DFT results

MgZn5O6 [C222], +1.6% biaxial strain in the (010) plane, other dimensions held by vdW-DF-cx → harmonic average of the effective mass of holes over crystal directions 0.620 mₑ
hexagonal Cu1 La3 S7 Zr1 [P6₃], (10-10) in-plane biaxial strain of +2.4%, no out-of-plane cell relaxation by DFT (r2SCAN) → harmonic average of the effective mass of holes over crystal directions 1.853 mₑ, energy difference ΔE with respect to the unstrained lattice 10.01 meV per atom, average in-plane stress (σxx + σyy)/2 (tensile > 0) 2.673 GPa
trigonal Hg1 Pb5 Se1 Te5 [P3m1] by LAK → harmonic average of the effective mass of holes over crystal directions 1.116 mₑ
rhombohedral Al1 La1 O6 Sc1 Y1 [R3], [11-20] axis strained uniaxially by -1% by DFT (PBEsol) (remark: doubtful) → harmonic average of the effective mass of holes over crystal directions 1.797 mₑ